Computed values

LaTa7O19 (P-6c2), (0001) surface by r²SCAN → surface energy 1.68 J/m²
(010)-oriented Hg3TeSe2 surface (Cc) by r²SCAN → surface energy 0.15 J/m²
Ta2Nb3B6 (Cmmm), (131) surface by r²SCAN → surface energy 2.94 J/m²
PbLaSe3 (P21/c), (101) surface by r2SCAN+rVV10 (remark: perhaps lowered by a distortion) → surface energy 0.29 J/m²
(11-29)-oriented Mg7Sr2 surface (R-3m) by r²SCAN → surface energy 0.67 J/m²
CdAu2GeTeSe3 (Cm), (111) surface by r2SCAN+rVV10 → surface energy 0.30 J/m²
potassium tetraperoxotantalate (K3Ta(O2)4) (I-42m), (310) surface by r²SCAN (remark: may be polar) → surface energy 0.53 J/m²
Al2SbP (I-42d), (102) surface by r²SCAN → surface energy 0.79 J/m²
Pd3S2 (R32), (10-11) surface by RPBE → surface energy 0.32 J/m²
Ti3ON (Imm2), (011) surface by LDA → surface energy 2.41 J/m²
(103)-oriented Ta2ScC3 surface (Immm) by r²SCAN → surface energy 1.64 J/m²
CuBe2GaSe4 (I-4), (102) surface by r2SCAN+rVV10 → surface energy 0.64 J/m²